Computed values

Q: What does DD-r2SCANH give for NaLuTe2 in R-3m?
A: The computed band gap is 2.26 eV.

Q: What does hybrid DFT (HSE06) give for PbGe3Si in Imm2 (on the lattice of SnGe3Si)?
A: The computed band gap is 0.00 eV.

Task: estimate the DD-PBE0 result for trigonal NaInSe2 in No. 164.
Answer: computed band gap 1.79 eV

Task: estimate the hybrid DFT (HSE06) result for Pt5Au in P2/m.
Answer: computed band gap 0.00 eV

Q: What does MVS give for Ag2ZnGeS2Se2 in Fmm2?
A: The computed band gap is 1.06 eV.

Q: What does hybrid DFT (HSE06) give for rhombohedral In3Ga5P2As6 in No. 160 ((0001)-plane biaxial strain: +1.6%, cell clamped out of plane)?
A: The computed band gap is 0.52 eV.

Q: What does hybrid DFT (HSE06) give for rhombohedral Sc2InAlN4 in No. 166 (+2% uniaxial strain parallel to [0001])?
A: The computed band gap is 2.58 eV.

Task: estimate the hybrid DFT (HSE06) result for rhombohedral TaSi3CGe3 in No. 160.
Answer: computed band gap 0.00 eV

Q: What does hybrid DFT (HSE06) give for orthorhombic Y3Au3Ag3Al2Ga in No. 44?
A: The computed band gap is 0.00 eV.

Task: estimate the HSE06+D3 result for tetragonal oxygen difluoride in No. 141 (external pressure of 1 GPa).
Answer: computed band gap 6.02 eV

Q: What does TASK give for hexagonal Sr2NiCuSb2 in No. 187 (biaxial ε_∥ = -1.2%, (0001) plane)?
A: The computed band gap is 0.00 eV.

Task: estimate the hybrid DFT (HSE06) result for RbCdBiF6 in P312.
Answer: computed band gap 5.97 eV

Task: estimate the hybrid DFT (HSE06) result for orthorhombic Pb5Hg2S6Se in No. 44 (cell parameters taken from Cd5Hg2S6Se).
Answer: computed band gap 0.51 eV

Q: What does DFT (PBEsol) give for AlGaN2 in P3m1 (3 + 3 superlattice)?
A: The computed band gap is 2.55 eV.

Task: estimate the hybrid DFT (HSE06) result for cubic Cu3BiS4 in No. 215.
Answer: computed band gap 0.00 eV

Task: estimate the HISS result for orthorhombic Li2TaNbO6 in No. 44.
Answer: computed band gap 4.94 eV